* Ta$_{4}$W in I4/m: r2SCAN energy of the lowest-lying plasmon 20.61 eV, hyperbolic window width 0.00 eV
* Pd₂DySi₂ in I4/mmm: r2SCAN energy of the lowest-lying plasmon 15.30 eV
* Cu3Al in Pmmn: r2SCAN energy of the lowest-lying plasmon 14.21 eV
* Ag in R$\bar{3}$m: r2SCAN energy of the lowest-lying plasmon 3.30 eV, width of the transparency window above the plasmon 0.00 eV
* Nb$_{3}$GaC$_{2}$ in P6$_{3}$/mmc: r2SCAN energy of the lowest-lying plasmon 18.48 eV, hyperbolic window width 0.00 eV
* EuNi2Ge2 in I4/mmm: r2SCAN energy of the lowest-lying plasmon 15.07 eV
* MgRh3C in Pm-3m: r2SCAN energy of the lowest-lying plasmon 14.04 eV
* UCo$_{2}$ in Fd$\bar{3}$m: r2SCAN energy of the lowest-lying plasmon 11.74 eV
* HfTaN in P4/nmm: r2SCAN energy of the lowest-lying plasmon 15.75 eV, hyperbolic window width 0.00 eV
* PdSe2 in R-3m: r2SCAN+rVV10 energy of the lowest-lying plasmon 4.17 eV
* HgPt$_{2}$Se$_{3}$ in P$\bar{3}$m1: r2SCAN energy of the lowest-lying plasmon 17.95 eV, hyperbolic window width 0.00 eV
* LaMgPt in P$\bar{6}$2m: r2SCAN energy of the lowest-lying plasmon 10.91 eV
* CaLa$_{2}$SnO in P4/mmm: r2SCAN+rVV10 energy of the lowest-lying plasmon 7.92 eV
* TaNiTe$_{2}$ in Pmna: r2SCAN+rVV10 energy of the lowest-lying plasmon 18.35 eV, hyperbolic window width 0.25 eV
* Sc3Ru2Zn in P4/mmm: r2SCAN energy of the lowest-lying plasmon 12.35 eV, hyperbolic window width 0.00 eV
* Pu$_{3}$Pd$_{4}$ in R$\bar{3}$: r2SCAN energy of the lowest-lying plasmon 11.04 eV, −ε$_{1}$/ε$_{2}$ at 633 nm 0.08
* CaC2-type CeC$_{2}$: r2SCAN energy of the lowest-lying plasmon 14.16 eV, hyperbolic window width 0.00 eV
* ordered Ba$_{0.75}$Ca$_{0.25}$Ag in P4/mmm: r2SCAN energy of the lowest-lying plasmon 6.64 eV
* V$_{3}$CP in Cmcm: r2SCAN energy of the lowest-lying plasmon 21.49 eV, hyperbolic window width 0.00 eV
* ordered Cu$_{3}$Ga$_{0.5}$Al$_{0.5}$ in Pmm2: r2SCAN energy of the lowest-lying plasmon 13.84 eV
* Sr4Ag3Au in Pmm2: r2SCAN energy of the lowest-lying plasmon 7.38 eV
* Ni2CuAl in P4/mmm: r2SCAN energy of the lowest-lying plasmon 16.53 eV
* YRu$_{2}$SiP in I4mm: r2SCAN energy of the lowest-lying plasmon 18.99 eV, hyperbolic window width 0.00 eV
* Y$_{2}$Pd$_{2}$Pb in P4/mbm: r2SCAN energy of the lowest-lying plasmon 9.61 eV, hyperbolic window width 0.00 eV